Calculated properties

Q: What does PBE+D3(BJ) give for hexagonal tin disulfide (SnS$_2$) [P6$_3$/mmc] (remark: doubtful)?
A: The density of states N(E) averaged over approximately E$_F$ ± 0.2 eV is 0.138 states/eV per atom.

Task: estimate the optB88-vdW result for cubic silver (Ag) [Im$\bar{3}$m] (remark: doubtful).
Answer: density of states N(E) averaged over approximately E$_F$ ± 0.2 eV 0.283 states/eV per atom

Task: estimate the GGA-PBEsol result for copper (Cu).
Answer: density of states N(E) averaged over approximately E$_F$ ± 0.2 eV 0.297 states/eV per atom, Fermi velocity averaged over the Fermi surface 10.95 10⁵ m/s, VRH shear modulus G 59.98 GPa, polycrystalline Young's modulus (Hill) 161.0 GPa, elastic tensor component C$_{11}$ 210.6 GPa and elastic tensor component C$_{12}$ 149.7 GPa
Measurements on it find a shear modulus of 45 GPa (approximate), a Young's modulus of 117 GPa (hard temper), a C11 of 168.4 GPa (fcc) and a C12 of 121 GPa (fcc, single crystal).

Q: What does LDA give for hexagonal MoReS$_4$ [P$\bar{6}$m2] (at a pressure of 2 GPa)?
A: The density of states N(E) averaged over approximately E$_F$ ± 0.2 eV is 0.503 states/eV per atom.

Q: What does GGA-PBE give for germanium-IV (at a pressure of 2.5 GPa)?
A: The density of states N(E) averaged over approximately E$_F$ ± 0.2 eV is 0.200 states/eV per atom and the ΔH relative to R$\bar{3}$ is 1.110 meV atom⁻¹.

Task: estimate the GGA-PBE result for rhombohedral CrWCN [R3m].
Answer: density of states N(E) averaged over approximately E$_F$ ± 0.2 eV 0.261 states/eV per atom, Fermi velocity averaged over the Fermi surface 3.984 10⁵ m/s and highest spin magnetic moment among all atomic sites 1.307 Bohr magnetons

Q: What does GGA-PBE give for WN [C2/m]?
A: The density of states N(E) averaged over approximately E$_F$ ± 0.2 eV is 0.193 states/eV per atom, the Fermi velocity averaged over the Fermi surface is 5.686 10⁵ m/s and the relative total energy (P63mc phase taken as zero) is 87.64 meV atom⁻¹.

Q: What does SCAN give for TaTiC2 [P4/mmm]?
A: The density of states N(E) averaged over approximately E$_F$ ± 0.2 eV is 0.278 states/eV per atom and the Fermi velocity averaged over the Fermi surface is 7.438 10⁵ m/s.

Task: estimate the r²SCAN result for monoclinic Ti$_2$PdNiSi$_4$ [Pm] (+3.6% uniaxial strain parallel to [001]).
Answer: density of states N(E) averaged over approximately E$_F$ ± 0.2 eV 0.457 states/eV per atom

Task: estimate the GGA-PBE result for tetragonal Pb$_4$Ga [I4/mmm] (remark: doubtful: the k-mesh, or the interpolation on it, may be too coarse).
Answer: density of states N(E) averaged over approximately E$_F$ ± 0.2 eV 0.462 states/eV per atom

Task: estimate the GGA-PBE result for Cu3Au-type NbIr$_3$.
Answer: density of states N(E) averaged over approximately E$_F$ ± 0.2 eV 0.399 states/eV per atom, Fermi velocity averaged over the Fermi surface 5.945 10⁵ m/s, VRH shear modulus G 205.8 GPa, polycrystalline Young's modulus (Hill) 507.1 GPa, elastic tensor component C$_{11}$ 524.1 GPa and elastic tensor component C$_{12}$ 210.3 GPa

Q: What does GGA-PBE give for tetragonal sodium iron arsenide (NaFeAs) [P4/nmm] (+2.4% isotropic strain within the (001) plane)?
A: The density of states N(E) averaged over approximately E$_F$ ± 0.2 eV is 0.487 states/eV per atom.

Q: What does GGA-PBE give for tetragonal Na$_3$In [I4/mmm] (at a pressure of 6 GPa)?
A: The density of states N(E) averaged over approximately E$_F$ ± 0.2 eV is 0.472 states/eV per atom and the Fermi velocity averaged over the Fermi surface is 6.381 10⁵ m/s.

Q: What does GGA-PBEsol give for Si4GeC3 [P-43m] (remark: doubtful)?
A: The density of states N(E) averaged over approximately E$_F$ ± 0.2 eV is 0.118 states/eV per atom.

Q: What does revTPSS give for orthorhombic Pd$_2$GeSi [Pmc2$_1$] (remark: doubtful)?
A: The density of states N(E) averaged over approximately E$_F$ ± 0.2 eV is 0.243 states/eV per atom.

Task: estimate the MS2 result for hexagonal ZrWN$_2$ [P$\bar{6}$m2].
Answer: density of states N(E) averaged over approximately E$_F$ ± 0.2 eV 0.383 states/eV per atom and Fermi velocity averaged over the Fermi surface 6.310 10⁵ m/s